crystal & system & method & remark & C_Q(¹⁷O) [MHz] \\
\hline
a-InGaZnO$_4$ (low density, 5.53 g/cc) & O atom (bonded to 1 Ga and 2 Zn at 1.84 to 1.91 Å) (the higher in coupling of 2 such), defect-free, melt-quenched sample 3 & r2SCAN with semicore states & such values missed their lab check; a learned potential made the glass & 5.07 \\